DFT results

Crystal	Space group	Case	Theory	Remark	Result
iron cobalt oxide FeCoO<sub>2</sub>	No. 123	-0.75% (001) biaxial strain	PBEsol	not the ground state	magnetic moment per atom 1.73 μB per atom
chromium vanadium oxide CrVO<sub>3</sub>	No. 155	ε<sub>biax</sub> = +2% in the (0001) plane, all other strains zero	PBE+U	doubtful: the run may have ended in a false, metastable or unconverged electronic or spin state	largest on-site spin moment 2.859 μB